Simulation summary

At the binary-encounter-Bethe (BEB) theory on Hartree-Fock orbitals with an ωB97M-V threshold level, gaseous Pt(NH2)(acac) (name: (acetylacetonato)(amido)platinum) (remark: not checked against measurements) shows a total electron impact ionisation cross-section at 8 eV of 0.0171 Å², a total electron impact ionisation cross-section at 10 eV of 0.459 Å², a total electron impact ionisation cross-section at 12 eV of 1.33 Å², a total electron impact ionisation cross-section at 15 eV of 3.23 Å², a total electron impact ionisation cross-section at 20 eV of 7.47 Å² and a total electron impact ionisation cross-section at 30 eV of 14.3 Å². According to binary-encounter-Bethe (BEB) theory on G0W0 levels//ωB97X-D3(BJ), gaseous Ga(allyl)2 (name: bis(allyl)gallium) (remark: not checked against measurements) has a total electron impact ionisation cross-section at 8 eV of 0.184 Å², a total electron impact ionisation cross-section at 10 eV of 0.874 Å², a total electron impact ionisation cross-section at 12 eV of 1.93 Å², a total electron impact ionisation cross-section at 15 eV of 4.18 Å², a total electron impact ionisation cross-section at 20 eV of 8.59 Å² and a total electron impact ionisation cross-section at 30 eV of 14.7 Å². At the binary-encounter-Bethe (BEB) theory on G0W0 levels//ωB97X-D3(BJ) level, gaseous TaI4 (name: tantalum tetraiodide) (remark: not checked against measurements) shows a total electron impact ionisation cross-section at 8 eV of 0.187 Å², a total electron impact ionisation cross-section at 10 eV of 0.688 Å², a total electron impact ionisation cross-section at 12 eV of 3.42 Å², a total electron impact ionisation cross-section at 15 eV of 9.17 Å², a total electron impact ionisation cross-section at 20 eV of 16.2 Å² and a total electron impact ionisation cross-section at 30 eV of 23.8 Å². According to binary-encounter-Bethe (BEB) theory on G0W0 levels//ωB97X-D3(BJ), gaseous In(C5Me5)Me (name: methyl(pentamethylcyclopentadienyl)indium) (remark: not checked against measurements) has a total electron impact ionisation cross-section at 8 eV of 0.582 Å², a total electron impact ionisation cross-section at 10 eV of 2.04 Å², a total electron impact ionisation cross-section at 12 eV of 3.64 Å², a total electron impact ionisation cross-section at 15 eV of 7.36 Å², a total electron impact ionisation cross-section at 20 eV of 15.3 Å² and a total electron impact ionisation cross-section at 30 eV of 26.2 Å².